Formula, Case, Theory, Remark, Result
Ga₂O₃ in the amorphous phase, "O atom (bonded to 3 Ga; 2.78 Å from the defect) at an O vacancy holding two H (charge 0; as two H on metals; the missing O was bonded to 3 Ga; nearest metals Ga at 1.8 Å, Ga at 1.9 Å, Ga at 2.0 Å, Ga at 2.8 Å and Ga at 3.2 Å)", HSE06 on r²SCAN geometries, such values missed their lab check; a learned potential made the glass, quadrupole coupling C_Q of ¹⁷O 5.56 MHz
"In-Ga-Zn oxide (amorphous, 2:1:3 metal atomic ratio)", "O atom (bonded to 1 In, 1 Ga and 2 Zn at 1.89 to 2.20 Å), quenched sample no. 5, free of defects", r2SCAN, such values missed their lab check; a learned potential made the glass, quadrupole coupling C_Q of ¹⁷O 3.39 MHz; field-gradient asymmetry η 0.69
amorphous In-Ga-Zn oxide (In:Ga:Zn = 1:1:4), "O atom (bonded to 1 Ga and 2 Zn; 3.65 Å from the defect) at an O vacancy holding two H (charge +2; as one H on metal and a hydroxyl; the missing O was bonded to 1 In, 1 Ga and 2 Zn; nearest metals Ga at 1.9 Å, Zn at 2.0 Å, In at 2.6 Å, Ga at 3.3 Å and Zn at 3.5 Å)", LAK on r²SCAN geometries, such values missed their lab check; a learned potential made the glass; the structure isn't a minimum in HSE06, quadrupole coupling C_Q of ¹⁷O 4.36 MHz
"In-Ga-Zn oxide (amorphous, 10:1:1 metal atomic ratio)", "O atom (bonded to 4 In; 3.07 Å from the defect) at an O vacancy holding one H (charge +1; as H on metal; the missing O was bonded to 3 In and 1 Ga; nearest metals Ga at 1.9 Å, In at 2.3 Å, In at 2.5 Å, In at 2.8 Å and In at 3.5 Å)", r2SCAN, such values missed their lab check; a learned potential made the glass, quadrupole coupling C_Q of ¹⁷O 1.85 MHz; field-gradient asymmetry η 0.32
amorphous In-Zn oxide (In:Zn = 1:5), "O atom (bonded to 1 In and 3 Zn; 3.78 Å from the defect) at an O vacancy holding one H (charge -1; as H on metal; the missing O was bonded to 1 In and 3 Zn; nearest metals Zn at 1.7 Å, Zn at 1.9 Å, In at 2.1 Å, Zn at 2.6 Å and Zn at 2.9 Å)", LAK on r²SCAN geometries, "such values missed their lab check; a learned potential made the glass; it may ionize in a larger cell; metals trap two of the electrons, and in HSE06 such forms are almost never as stable as charge +1", quadrupole coupling C_Q of ¹⁷O 1.68 MHz
"In-Ga-Zn oxide (amorphous, 3:2:1 metal atomic ratio)", "O atom (bonded to 1 In, 1 Ga and 1 Zn at 1.84 to 2.05 Å), quenched sample no. 5, free of defects", HSE06 on r²SCAN geometries, such values missed their lab check; a learned potential made the glass, quadrupole coupling C_Q of ¹⁷O 5.64 MHz
amorphous GaZnO_x (Ga/Zn = 1/2), "O atom (bonded to 1 Ga and 2 Zn; 2.86 Å from the defect) at an O vacancy holding one H (charge +1; as H on metal; the missing O was bonded to 1 Ga and 3 Zn; nearest metals Zn at 1.8 Å, Zn at 1.9 Å, Zn at 2.8 Å, Ga at 3.0 Å and Zn at 3.2 Å)", HSE06 on r²SCAN geometries, such values missed their lab check; a learned potential made the glass; includes a lasting rearrangement of the glass, quadrupole coupling C_Q of ¹⁷O 5.39 MHz
amorphous In-Ga oxide (In:Ga = 1:5), "O atom (bonded to 3 Ga; 2.96 Å from the defect) at an O vacancy (charge +2; the missing O was bonded to 3 Ga; nearest metals Ga at 1.8 Å, Ga at 2.3 Å, Ga at 2.4 Å, Ga at 2.5 Å and In at 3.5 Å)", HSE06 on r²SCAN geometries, such values missed their lab check; a learned potential made the glass, quadrupole coupling C_Q of ¹⁷O 6.27 MHz